Calculated properties

At the DFT-r2SCAN level, Y3PdGe2 (space group Pnma) shows a mean atoms-in-molecules (AIM) charge on Y of 1.60 e, a mean atoms-in-molecules (AIM) charge on Pd of -1.34 e and a mean atoms-in-molecules (AIM) charge on Ge of -1.74 e.
At the r²SCAN+rVV10 level, triclinic C20H20CoN2O8 (space group #2) shows a band gap pressure coefficient of -34.2 meV/GPa, a calculated volumetric deformation potential of the energy gap of 0.70 eV, a calculated slope of the minimum direct gap vs. ln(V/V0) of 0.66 eV, a slope of ln(magnetic moment) vs. ln(volume) of -0.05 and a hydrostatic bulk modulus of 20.5 GPa.
According to r²SCAN+SOC, monoclinic Ca2RhSbO6 (space group #14) has a spin splitting of the valence band of 0.00 meV, a valence-band linear Rashba/Dresselhaus spin-splitting coefficient of 0.00 eV Å, a spin-splitting energy ΔE (CB) of 0.00 meV and a conduction-band spin-splitting coefficient α of 0.00 eV Å.
At the DFT-r2SCAN level, orthorhombic lanthanum gallium germanide (La2Ga3Ge4) (space group #64) shows an electron occupation of the 4p subshell per gallium atom of 1.8, an occupied Ga 4p band center relative to the Fermi level of -4.42 eV, an electron occupation of the 4s subshell per germanium atom of 1.4, an occupied Ge 4s band center relative to the Fermi level of -8.32 eV, an electron occupation of the 4p subshell per germanium atom of 2.7 and an occupied Ge 4p band center relative to the Fermi level of -2.95 eV.
At the DFT-r2SCAN level, tetragonal W5Mo4Cr intermetallic (space group #123) shows an electron occupation of the 5d subshell per tungsten atom of 4.8, an occupied W 5d band center relative to the Fermi level of -3.08 eV, an electron occupation of the 4d subshell per molybdenum atom of 5.3, an occupied Mo 4d band center relative to the Fermi level of -3.05 eV, an electron occupation of the 3d subshell per chromium atom of 5.2 and an occupied Cr 3d band center relative to the Fermi level of -2.24 eV.
According to DFT-r2SCAN, orthorhombic Au4Sn5Bi intermetallic (space group #71) has a D(EF) with spin-orbit interaction of 0.51 per eV per atom.
At the r²SCAN+U level, triclinic KNiH9C2O10 (space group #2) shows a Vzz at the K nucleus of -1.89 ×10²¹ V/m², an EFG asymmetry parameter η at the K site of 0.99, a magnitude of the K quadrupole coupling constant of 2.76 MHz, a highest ν_NQR(K) of 1.59 MHz, a Vzz at the Ni nucleus of 0.94 ×10²¹ V/m² and an EFG asymmetry parameter η at the Ni site of 0.77.
At the DFT-r2SCAN level, MgPd5Zn6 (space group Immm) shows a mean Bader basin volume V_Bader of Mg of 5.5 Å³, a mean Bader basin volume V_Bader of Pd of 18.0 Å³ and a mean Bader basin volume V_Bader of Zn of 12.7 Å³.
At the DFT-r2SCAN level, GdCu4In (space group F-43m) shows a mean atoms-in-molecules (AIM) charge on Gd of 1.46 e, a mean atoms-in-molecules (AIM) charge on Cu of -0.34 e and a mean atoms-in-molecules (AIM) charge on In of -0.11 e.
According to DFT-r2SCAN, Y2Ni3Zn (space group Fmmm) has a resistivity × MFP, worst axis of 15.0 ×10⁻¹⁶ Ω m² and a degree of transport spin polarisation of 10 %.
According to DFT-r2SCAN, Ta3Nb4Au2 (space group C2/m) has a plasma energy ħω_p of 3.64 eV, a root mean square (RMS) electron velocity on the Fermi surface of 3.29 ×10⁵ m/s, an electrical resistivity times electron MFP of 13.3 ×10⁻¹⁶ Ω m², a lowest free-carrier plasma energy of 3.19 eV, a plasma frequency along the direction where it is highest of 4.30 eV and a ρλ product along the best axis of 9.84 ×10⁻¹⁶ Ω m².
According to DFT-r2SCAN, monoclinic ordered Sr0.2Ca0.8O (space group #12) has an effective electron mass in the b direction of 0.55 m₀, an effective mass of electrons at an angle of 19° to the crystallographic a axis of 0.56 m₀ and an electron effective mass at 19° from the normal to the ab plane of 0.58 m₀.
According to DFT-r2SCAN, LaNiAgGe2 (space group I-4m2) has an elastic stiffness C11 of 165 GPa, an elastic stiffness C12 of 61.2 GPa, an elastic stiffness C13 of 78.9 GPa, an elastic stiffness C33 of 153 GPa, an elastic stiffness C44 of 55.6 GPa and an elastic stiffness C66 of 43.5 GPa.
According to r²SCAN+U, trigonal potassium cadmium chromium fluoride (KCdCrF6) (space group #163) has an electron occupation of the 2p subshell per fluorine atom of 5.7 and a barycentre of the filled part of the F 2p band referenced to the valence band edge Ev of -3.40 eV.
According to DFT-r2SCAN, orthorhombic CuAgIn intermetallic (space group #46) has a G of 32.0 GPa, a Young's modulus of elasticity of 86.0 GPa, a Poisson's ratio ν of 0.35, a volumetric mass density of 9.22 g/cc, a hydrostatic bulk modulus of 93.0 GPa and an elastic anisotropy index Aᵁ of 1.3.
At the DFT-r2SCAN level, Cu3AsS4 (space group Pmn21) shows a mean atoms-in-molecules (AIM) charge on Cu of 0.57 e, a mean atoms-in-molecules (AIM) charge on As of 1.01 e and a mean atoms-in-molecules (AIM) charge on S of -0.68 e.
According to r²SCAN+U+rVV10 shifted to the HSE06 gap, orthorhombic zinc cobalt chloride (ZnCoCl4) (space group #20) has a direct optical absorption onset E_onset at 1 μm⁻¹ of 4.65 eV, a calculated excess of the optical onset over the energy gap of 0.16 eV, a direct optical absorption onset E_onset at 10 μm⁻¹ of 4.82 eV, a linear absorption coefficient (direct transitions, 589 nm) of 0.00 per μm and an ideal PCE at 0.5 μm absorber thickness (direct transitions only) of 0.0 %.
According to r²SCAN+rVV10, C5H3N3O5 (space group Pna21) has an electron effective mass of 5.50 m₀.
According to DFT-r2SCAN, tetragonal Mg3Pt2Au intermetallic (space group #123) has a bulk elastic modulus of 118 GPa.
According to DFT-r2SCAN, tetragonal HfTiCu3 intermetallic (space group #129) has a magnetization M of 0.00 Bohr magnetons per atom.
According to r²SCAN shifted to the HSE06 gap, BaHf2O5 (space group C2/m) has a direct optical absorption onset E_onset at 1 μm⁻¹ of 5.80 eV, a calculated excess of the optical onset over the energy gap of 0.69 eV, a direct optical absorption onset E_onset at 10 μm⁻¹ of 6.49 eV, a linear absorption coefficient (direct transitions, 589 nm) of 0.00 per μm and an ideal PCE at 0.5 μm absorber thickness (direct transitions only) of 0.0 %.
According to DFT-r2SCAN, CsEuCr2O8 (space group P-3m1) has an in-plane (ab) hole effective mass of 9.5 m₀.
According to r²SCAN+rVV10, orthorhombic PtI2Cl2 (space group #65) has a bulk-to-shear modulus ratio of 1.87, a longitudinal speed of sound of 2.74 km/s, a shear wave velocity of 1.53 km/s, a Debye sound velocity vD of 1.70 km/s, a Debye temperature (ΘD) of 167 K and a κ_min of 0.35 W m⁻¹ K⁻¹.
At the DFT-r2SCAN level, cubic NbCoIrZn intermetallic (space group #216) shows a volume-normalised absorption cross-section of a small spherical particle in water over 400–700 nm of 6.7 μm²/μm³ and a volume-normalised absorption cross-section of a small spherical particle in water over 700–1350 nm of 3.5 μm²/μm³.